Simulation summary

1. gaseous CCl2I, name: dichloroiodomethyl radical: binary-encounter-Bethe (BEB) theory on Hartree-Fock orbitals with an ωB97M-V threshold (remark: not checked against measurements) total electron-impact ionization cross section at 70 eV 12.7 Å², total electron-impact ionization cross section at 100 eV 12.0 Å², total electron-impact ionization cross section at 200 eV 9.13 Å², total electron-impact ionization cross section at 500 eV 5.17 Å², total electron-impact ionization cross section at 1000 eV 3.09 Å²
2. the reaction Ti(NH3)Cl2* → Ti(HCl)(NH2)Cl* on N/Ti-terminated TiN(100): harmonic transition-state theory on rev-vdW-DF2 (remark: this method missed its lab check on barriers) log10 of the forward rate constant in s⁻¹ (200 °C) -2.7, log10 of the forward rate constant in s⁻¹ (300 °C) 0.1, log10 of the forward rate constant in s⁻¹ (400 °C) 2.1, log10 of the backward rate constant in s⁻¹ (300 °C) 12.0
3. amorphous In-Ga-Zn oxide (In:Ga:Zn = 1:1:4), In atom (bonded to 6 O; 3.76 Å from the defect) at interstitial H (charge -1; as a hydroxyl; nearest metals In at 2.5 Å, Zn at 2.7 Å, Zn at 2.7 Å, Zn at 2.7 Å and Zn at 2.7 Å): DFT-r2SCAN (remark: not checked against measurements; a learned potential made the glass; metals trap two of the electrons, and in HSE06 such forms are almost never as stable as charge +1; includes a lasting rearrangement of the glass; without the cell's charged background, about 0.2 eV higher per unit of positive charge; with the core hole its sign may differ) initial-state In 1s binding-energy shift (relative to its element's mean in the defect-free film) 0.18 eV, initial-state In 1s binding-energy shift (relative to the same atom without the defect) 0.18 eV
4. dried a-SiO<sub>2</sub> with strained, exposed Si sites and 1.4 free OH/nm², reaction GeH4 → GeH3* + H* (with the H going to the surface's O, opening one of the surface's Si-O bonds), at a gas pressure of 10 Pa, in a 1.45 nm² simulation cell: transition-state theory on HSE06-D3(BJ)//r2SCAN+rVV10 (remark: r2SCAN+rVV10 missed its lab check on sticking probabilities; one patch of a glass that a learned potential made; the slab has a lower form) log10 of the net rate per site in s⁻¹, ignoring competing reactions (150 °C) -9.1, log10 of the net rate per site in s⁻¹, ignoring competing reactions (250 °C) -7.0, log10 of the net rate per site in s⁻¹, ignoring competing reactions (350 °C) -5.5, log10 of the net rate per site in s⁻¹, ignoring competing reactions (450 °C) -4.4